Simulation summary

Co<sub>7</sub>Ti (No. 225), j: 0.1, double counting: fixed, bands: pbesol, kelvin: 600 by PBEsol+DMFT at 600 K with J = 0.1 eV and a fixed double counting => magnetic ions' share of the states at the poorer edge of the gap by DMFT, taken as 0 if there is no gap or a wide band sets it 0.00 %
V<sub>3</sub>Ti<sub>3</sub>ScMgN<sub>8</sub> (No. 166), double counting: fixed, bands: r2scan, kelvin: 600 by r2SCAN+DMFT at 600 K with a fixed double counting => magnetic ions' share of the states at the poorer edge of the gap by DMFT, taken as 0 if there is no gap or a wide band sets it 0.00 %
K2NiP (Cmcm), double counting: fixed, kelvin: 600 by PBEsol+DMFT at 600 K with a fixed double counting => magnetic ions' share of the states at the poorer edge of the gap by DMFT, taken as 0 if there is no gap or a wide band sets it 31 %
La3Ru (Pnma) by r2SCAN+DMFT at 600 K with a fixed double counting => magnetic ions' share of the states at the poorer edge of the gap by DMFT, taken as 0 if there is no gap or a wide band sets it 0.00 %